Formula, Symmetry, System, Theory, Remark, Calculated lowest direct band-gap energy E_dir [eV], experiment
orthorhombic InAl2As3, Cmc21, "(110)-oriented surface, thickness t = 12.3 Å", HSE12s, -, 2.265, -
rhombohedral Cs5AuAs2, R-3m, "(11-20)-oriented surface, thickness t = 12.3 Å", PBEsol, -, 0.332, -
tetragonal ZnHfN2, I-42d, "(110)-oriented surface, thickness t = 6.6 Å", PBEsol, -, 1.294, -
NaAlSe2, I-42d, "(110) surface, 4.7 Å film", r²SCAN, -, 3.489, -
orthorhombic Ca2ZrO4, Pbam, -, mTASK, -, 5.663, -
In4GaAs2Sb3, I-4m2, "(100) surface, 8.9 Å film", vdW-DF2, -, 0.250, -
orthorhombic Ca2MgO3, Immm, "(010)-oriented surface, thickness t = 11.6 Å", MS-PBEl, -, 3.218, -
monoclinic ordered In0.2Al0.8P0.4As0.6, Cm, "(010)-oriented surface, thickness t = 8.0 Å", HSE06, -, 2.166, -
Na2PdH4, I4/mmm, "(100) surface, 13.1 Å film", HISS, -, 3.956, -
hexagonal AgF, P63/mmc, "(10-10)-oriented surface, thickness t = 10.6 Å", HSE06, doubtful, 1.428, "bulk AgF (Fm-3m): smallest direct gap = 4.63 eV (single crystal, direct transition at zone centre)"
tetragonal K2CdSnS4, I-4, "(100)-oriented surface, thickness t = 10.9 Å", r²SCAN, -, 2.312, -
orthorhombic BaPdCl4, Pbcn, "(010)-oriented surface, thickness t = 18.6 Å", PBEsol, -, 1.410, -
rock-salt KBr, Fm-3m, "(001)-oriented surface, thickness t = 9.8 Å", mTASK, doubtful: the result may have an error that comes from the set-up or the analysis, 6.482, "bulk KBr (NaCl structure, Fm-3m): band gap = 7.49 eV"
tetragonal Al2CO, I-42d, -, HSE06, -, 3.295, -
tetragonal KNa2VO4, I-42m, "(100)-oriented surface, thickness t = 8.6 Å", HSE06, -, 4.849, -
monoclinic MgBi2O4, C2/m, "(010)-oriented surface, thickness t = 6.7 Å", HSE06, -, 3.394, -
ScCuOS, P4/nmm, -, HSE06, -, 2.641, -
monoclinic PtSe4, P21/c, "2D sheet, 1 monolayer", HSE06+D3(BJ), doubtful, 0.852, -
cubic MgScGa, F-43m, "(110)-oriented surface, thickness t = 9.0 Å", GW (G₀W₀@r2SCAN), -, 0.691, -
Sr2AsI, -, "thin film exposing the (11-20) face, ~9 Å thick, indexed on the ordered crystal's axes, outermost As replaced by N", HSEsol, -, 1.611, -
monoclinic ordered Hf0.5Zr0.5Se1.5Te0.5, C2/m, "2D sheet, N = 3 layers", HSE06+D3, -, 0.502, -
monoclinic ordered MoSSe0.5Te0.5, Cm, -, HSE06+D3, -, 1.761, -
GaAlSb2, Pmn21, "(100) surface, 13.0 Å film", GW (G₀W₀@r2SCAN), -, 1.976, -
cubic PbTe2, Pa-3, "(001)-oriented surface, thickness t = 11.4 Å", HSEsol, -, 0.899, -